Within r2SCAN on HSE06 geometries, the complex formed by nitrogen at the carbon position and a silicon-on-carbon antisite defect in 4H-carborundum (4H polytype, charge 0, spin 1/2, on the hexagonal site of C and the quasi-cubic site of C, about Cs symmetry, nucleus: C with 4 Si at 1.87 to 1.91 Å, 3.53 Å from the atom with the most spin, mean of 2 alike) (remark: this charge is never the stable one; in a test radical the isotropic part was over 25% off the all-electron value) is found to have an isotropic ¹³C hyperfine coupling constant of 19.6 MHz and a dipolar ¹³C hyperfine coupling constant T (A∥ = a_iso + 2T) of 0.20 MHz.

The complex formed by germanium on a lattice site and oxygen on a lattice site in carbon (Fd-3m) (charge +1, spin 1/2, about Cs symmetry, nucleus: C with 4 C at 1.53 to 1.55 Å, 2.33 Å from the atom with the most spin) was studied in r2SCAN on HSE06 geometries (remark: in a test radical the isotropic part was over 25% off the all-electron value), where its isotropic ¹³C hyperfine coupling constant equals 31.5 MHz and its dipolar ¹³C hyperfine coupling constant T (A∥ = a_iso + 2T) equals 3.75 MHz.